monoclinic HfO2(001) ALD starting surface with 7.6 bridging hydroxyls (OH) per nm², reaction O-H* + Ta(NtBu)(NEt2)3 → O-Ta(NtBu)(NEt2)2* + HNEt2 (first ligand exchange), cell cross-section 1.06 nm² parallel to the surface by r2SCAN+rVV10 → new Ta-O bond length in the product 2.01 Å